optB88-vdW//rev-vdW-DF2 run on *Al(CH3)2F → *Al(CH3)2 + *F on RuAl(100) (Al-terminated) (remark: the same calculation in rev-vdW-DF2 missed its lab check) finished: activation energy (E_a) relative to the adsorbed reactant state = 0.98 eV, E_TS relative to the gas-phase reactant = -0.95 eV
optB88-vdW//rev-vdW-DF2 run on reaction Rh(C2H4)2(Cp)* → Rh(cyclo[CCHCHCHCH])(C2H4)2* + H* on Rh(111) precovered with 3.8 NH per nm², surface cell area 1.57 nm² (remark: the same calculation in rev-vdW-DF2 missed its lab check on clean surfaces' barriers) finished: activation energy (E_a) relative to the adsorbed reactant state = 0.61 eV, transition-state energy relative to that on the clean surface, both referenced to the gas phase = 0.45 eV
optB88-vdW//rev-vdW-DF2 run on CH3C(O)2N* → CH3C(O)O* + N* on Cu(111) (remark: the same calculation in rev-vdW-DF2 missed its lab check) finished: activation energy (E_a) relative to the adsorbed reactant state = 0.27 eV
rev-vdW-DF2 run on SiCl2I* dissociation into SiClI* and Cl* on the Si-terminated C49-TiSi2(021) surface (a < c < b) (remark: this method missed its lab check; the surface itself rearranges; a bond is so stretched that an adsorbate may be little more than its pieces; the barrier may be far too high, as the path may not begin at the reactant's lowest pose) finished: activation energy (E_a) relative to the adsorbed reactant state = 0.57 eV